{"formula": "IGZO", "sg": "P2/m, No. 10", "case": "hafnium–oxygen defect pair (Hf_In–O_i), q = -1 defect at the O position 1.98 Å from 1 Zn and 2.15–2.17 Å from 3 In and the In position 2.15–2.21 Å from 6 O, row-type Ga/Zn arrangement", "xc": "DFT-r2SCAN", "Bader charge on a single O atom at 3.1 Å from the defect centre [e]": -1.28, "Bader charge on a single O atom at 3.6 Å from the defect centre [e]": -1.31, "avg. Bader charge (2 O sites, 3.7 Å from defect center) [e]": -1.27, "avg. Bader charge (2 Zn sites, 3.8 Å from defect center) [e]": 1.35}
{"formula": "YNiC2", "sg": "Amm2", "case": "r2SCAN structure, axes a < b < c", "xc": "r²SCAN + spin-orbit coupling", "remark": "the lattice has imaginary phonons at 295 K in one or more functionals", "specific Sharvin conductance, (111) plane [×10¹⁵ S/m²]": 0.422}
{"formula": "amorphous HfO2 with 6.7 OH per nm²", "case": "reaction [C6H6N]* + Ru(tmm)(CO)3 → [C6H6N]Ru(tmm)(CO)2* + CO (Ru(tmm)(CO)3 = tricarbonyl(trimethylenemethane)ruthenium) at a full inhibitor layer of aniline (bound by aniline + OH* → C6H6N* + H2O; 4.2 per nm²), 1.19 nm² cell, gas at 10 Pa", "xc": "transition-state theory on HSE06-D3(BJ)//r²SCAN+rVV10", "remark": "not checked against measurements; from a constrained structure, not a true saddle; one patch of a glass that a learned potential made; the final products' energy is unknown; with estimated vibrations", "common logarithm of the net per-site reaction rate in s⁻¹ at 150 °C, competition from other reactions ignored": -49.6, "common logarithm of the net per-site reaction rate in s⁻¹ at 250 °C, competition from other reactions ignored": -40.2, "common logarithm of the net per-site reaction rate in s⁻¹ at 350 °C, competition from other reactions ignored": -33.8}
{"formula": "α-AlF3(01-12) with one extra AlF3 formula unit", "case": "reaction Al(CO)* + 3 F* → AlF3(CO)(g) at the added Al atom (originally bonded to 5 F), 1.92 nm² supercell", "xc": "r²SCAN+rVV10", "remark": "not checked against measurements; a state may be metastable", "E_des(etch product) [eV]": 2.69}
{"formula": "SiHCl adsorbed on Mo/Si-terminated tetragonal MoSi2(110)", "xc": "rev-vdW-DF2", "remark": "some starts fell apart, so it may be short-lived", "sum of net atomic Bader charges over the adsorbate [e]": -0.46, "change in work function due to adsorption of one adsorbate per 1.25 nm² [eV]": 0.24, "wavenumber of the stiffest harmonic adsorbate mode [cm-1]": 1508}
{"formula": "a regular In-O bond near the interface of amorphous Al2O3 on amorphous InGaZnO4", "case": "2.0 Å into the amorphous InGaZnO4 from interface 1, total charge 0, reaction: In-O + H2O → In-OH + H-O", "xc": "DFT-HSE06", "remark": "one path at one site in one model; the bonds that change differ from those named; not checked against measurements", "E_a,fwd [eV]": 0.29, "back-reaction barrier, E_b,rev [eV]": 0.46, "energy difference between final and initial states, E_f − E_i [eV]": -0.16}
{"formula": "wurtzite GaN with Zn on 4.17% of the cation sites and Nb on 2.08% of the cation sites", "case": "stress-free, one quasi-random Ga45Zn2NbN48 cell", "xc": "r²SCAN+rVV10", "mean in-plane Born effective charge of Ga (plane normal to c) [e]": 2.66, "average Born effective charge of Ga along the c axis [e]": 2.79, "mean in-plane Born effective charge of Zn (plane normal to c) [e]": 1.89, "average Born effective charge of Zn along the c axis [e]": 2.02, "mean in-plane Born effective charge of Nb (plane normal to c) [e]": 3.86, "average Born effective charge of Nb along the c axis [e]": 4.53}
{"formula": "gas-phase dissociative ionization e⁻ + MoCpH(CO) → MoCpH + CO⁺ + 2 e⁻", "xc": "r²SCAN-D4//ωB97X-D3(BJ)", "remark": "not checked against measurements; a ground state's spin is unsure", "reaction threshold energy from thermochemistry at 0 K [eV]": 15.92}